Calculations on Ga2SeS2 [Cc] with r2SCAN yield a C46 of -2.1 GPa.
With r2SCAN, we obtain for Nb12MoSn3 [Pmmm] a mean Nb Bader volume of 17.2 Å^3, a mean Mo Bader volume of 20.2 Å^3 and a mean Sn Bader volume of 22.5 Å^3.
Calculations on CdSeF6 [R-3] with HSE06 yield a calculated lowest direct bandgap of 5.28 eV and a calculated SOC-corrected band gap of 4.79 eV.
With r2SCAN+rVV10, we obtain for TlHg2TcCl8 [P-1] a mh* at 26° from [011] of 1.4 m_0 and a mh* at 26° from [11−1] of 3.9 m_0.
With r2SCAN, we obtain for Eu3Gd(PO4)4 [Cm] an onset of opposite-spin states below the top of the valence band of 0.21 eV and a fully spin-polarised energy range at the bottom of the conduction band of 3.84 eV.
Calculations on BaNiRhZn [R3m] with r2SCAN yield a ΔEf of -0.27 eV/atom.
With r2SCAN, we obtain for Mn2Ni3Al [P-3m1] a magnetic moment on the aluminum atom of -0.04 μ_B.
With r2SCAN+U, we obtain for SrMgCo(PO4)2 [P-1] an energy above the convex hull of 9 meV/atom and a ρ of 3.91 g/cc.